[r2SCAN+rVV10] LiCaScN2 (P3m1): ΔHf = -1.36 eV/atom
[rev-vdW-DF2] TlPbF3 (R3c): ΔHf = -2.16 eV/atom
[r2SCAN+rVV10] Ba3NbBi5 (P63/mcm): ΔHf = -0.73 eV/atom
[DFT (PBE)] ordered Mg0.6Hg0.4 (P4/mbm): ΔHf = -0.20 eV/atom
[r2SCAN+rVV10] LaRu2Ge2 (I4/mmm): ΔHf = -0.74 eV/atom
[r2SCAN+rVV10] Na4O(O2) (C2/m): ΔHf = -1.25 eV/atom
[r2SCAN+rVV10] MnVTe2 (P-3m1): ΔHf = -0.59 eV/atom
[r2SCAN meta-GGA] Sc6RuTe2 (P-62m): ΔHf = -0.79 eV/atom
[r2SCAN+rVV10] ThRhSb (Pnma): ΔHf = -1.08 eV/atom
[r2SCAN+rVV10] PbCdI4 (C2/m): ΔHf = -0.71 eV/atom
[r2SCAN meta-GGA] MgSb2 (P-3m1): ΔHf = -0.02 eV/atom
[BEEF-vdW] YbCuSb (P63/mmc): ΔHf = -0.62 eV/atom
[r2SCAN meta-GGA] NbVB4 (P6/mmm): ΔHf = -0.75 eV/atom
[r2SCAN meta-GGA] AlB2-type titanium diboride (P6/mmm): ΔHf = -1.11 eV/atom [measured: formation enthalpy -328 kJ/mol (298 K, calorimetry)]
[r2SCAN meta-GGA] BaZnGeSe4 (I222): ΔHf = -1.12 eV/atom
[HSE06 hybrid DFT] spinel MgAl2Se4: ΔHf = -1.10 eV/atom